{"formula": "chlorine substituting for oxygen in amorphous InGaZnO₄ generated with a cooling rate of 3 K/ps", "case": "at an O site originally bonded to Zn at 1.99 Å, In at 2.03 Å, In at 2.05 Å", "xc": "HISS", "remark": "a learned potential made the glass; not checked against measurements; one site in one model", "reaction energy of filling the O vacancy (negative if favourable) (from ½Cl2, charge 0 when empty and +1 when filled, Fermi level at the conduction band minimum) [eV]": -1.45, "reaction energy of filling the O vacancy (negative if favourable) (from ½Cl2, charge +2 when empty and +1 when filled, Fermi level at the conduction band minimum) [eV]": -2.91}